Calculated properties

crystal; symmetry; system; theory; density of states within about 0.4 eV of the Fermi level [states/eV per atom]
NiPdB; P4/mbm; 1 + 1 superlattice; r²SCAN; 0.527
NbVCr4; F-43m; 1 + 1 superlattice; vdW-DF3-opt1; 1.205